r2SCAN predicts that tetragonal LaYAu2 [P4/mmm] has a permittivity at 633 nm (ε1) of -3.5 and a permittivity at 633 nm (ε2) of 13.
r2SCAN predicts that SrMg2In9 [P4/mmm] has a permittivity at 633 nm (ε1) of -33 and a permittivity at 633 nm (ε2) of 16.
r2SCAN predicts that TaCu3Zn2 [P4/mmm] has a permittivity at 633 nm (ε1) of -11 and a permittivity at 633 nm (ε2) of 6.5.
r2SCAN predicts that orthorhombic Sc3Al4 [Immm] has a permittivity at 633 nm (ε1) of 0.88 and a permittivity at 633 nm (ε2) of 19.
r2SCAN+rVV10 gives monoclinic Hf3Bi2Te2 [C2/m] a permittivity at 633 nm (ε1) of 7.4 and a permittivity at 633 nm (ε2) of 11.
r2SCAN predicts that hexagonal Ru5Pt [P-62m] has a permittivity at 633 nm (ε1) of -13 and a permittivity at 633 nm (ε2) of 54.
r2SCAN gives tetragonal SrNi4Sn6 [I-42m] a permittivity at 633 nm (ε1) of 2.0 and a permittivity at 633 nm (ε2) of 23.
r2SCAN gives Rh4Sn3Sb [Pm] a permittivity at 633 nm (ε1) of 1.6 and a permittivity at 633 nm (ε2) of 20.
r2SCAN gives cubic AgNi2S4 [Fd-3m] a permittivity at 633 nm (ε1) of -0.09 and a permittivity at 633 nm (ε2) of 14.
r2SCAN predicts that PtCu2Au2 [Cmmm] has a permittivity at 633 nm (ε1) of -8.1 and a permittivity at 633 nm (ε2) of 17.
r2SCAN predicts that monoclinic NiP4 [P21/c] has a permittivity at 633 nm (ε1) of 7.3 and a permittivity at 633 nm (ε2) of 8.7.
r2SCAN predicts that monoclinic Bi5Cu4S10 [C2/m] has a permittivity at 633 nm (ε1) of 16 and a permittivity at 633 nm (ε2) of 6.5.
r2SCAN gives tetragonal TaNb2Sb [P42/mmc] a permittivity at 633 nm (ε1) of 6.4 and a permittivity at 633 nm (ε2) of 26.
r2SCAN predicts that CaSc6Se8 [Fm-3m] has a permittivity at 633 nm (ε1) of 2.4 and a permittivity at 633 nm (ε2) of 0.87.
r2SCAN predicts that cubic MgZrPtAg [F-43m] has a permittivity at 633 nm (ε1) of -1.2 and a permittivity at 633 nm (ε2) of 15.
r2SCAN predicts that Gd2MgGe2 [P4/mbm] has a permittivity at 633 nm (ε1) of 11 and a permittivity at 633 nm (ε2) of 17.
r2SCAN predicts that monoclinic TaNiIr [C2/m] has a permittivity at 633 nm (ε1) of 5.8 and a permittivity at 633 nm (ε2) of 24.
r2SCAN predicts that orthorhombic AuSc6S4 [Cmcm] has a permittivity at 633 nm (ε1) of -4.7 and a permittivity at 633 nm (ε2) of 11.
r2SCAN gives orthorhombic Nb3GeB [Cmcm] a permittivity at 633 nm (ε1) of 2.6 and a permittivity at 633 nm (ε2) of 21.
r2SCAN predicts that Sr2Ga5Ge3 [P-4m2] has a permittivity at 633 nm (ε1) of 1.9 and a permittivity at 633 nm (ε2) of 23.
r2SCAN gives rhombohedral Sc4MgZnGa2 [R-3m] a permittivity at 633 nm (ε1) of 1.3 and a permittivity at 633 nm (ε2) of 24.
r2SCAN+rVV10 gives tetragonal Ba4SbP [P4/mmm] a permittivity at 633 nm (ε1) of 6.4 and a permittivity at 633 nm (ε2) of 4.0.
r2SCAN gives YMg2Al [F-43m] a permittivity at 633 nm (ε1) of 2.4 and a permittivity at 633 nm (ε2) of 26.
r2SCAN predicts that rhombohedral Co2ZnC [R3m] has a permittivity at 633 nm (ε1) of 6.3 and a permittivity at 633 nm (ε2) of 16.
r2SCAN gives hexagonal UPd2Al3 [P6/mmm] a permittivity at 633 nm (ε1) of -1.9 and a permittivity at 633 nm (ε2) of 15.
r2SCAN gives hexagonal Mg2Ag [P-62m] a permittivity at 633 nm (ε1) of -20 and a permittivity at 633 nm (ε2) of 25.
r2SCAN gives hexagonal Y3Ru2 [P63/m] a permittivity at 633 nm (ε1) of 0.08 and a permittivity at 633 nm (ε2) of 23.
r2SCAN predicts that hexagonal Hf3CuAl3Si2 [P-62m] has a permittivity at 633 nm (ε1) of 5.8 and a permittivity at 633 nm (ε2) of 25.
r2SCAN+rVV10 gives tetragonal LaIrIn2Te [P4/mmm] a permittivity at 633 nm (ε1) of 15 and a permittivity at 633 nm (ε2) of 9.6.
r2SCAN+rVV10 gives hexagonal LaPdBi [P63/mmc] a permittivity at 633 nm (ε1) of 4.5 and a permittivity at 633 nm (ε2) of 21.
r2SCAN predicts that LiHoGe [P-62m] has a permittivity at 633 nm (ε1) of 12 and a permittivity at 633 nm (ε2) of 22.
r2SCAN gives orthorhombic Ti3AuC [Cmcm] a permittivity at 633 nm (ε1) of -1.3 and a permittivity at 633 nm (ε2) of 19.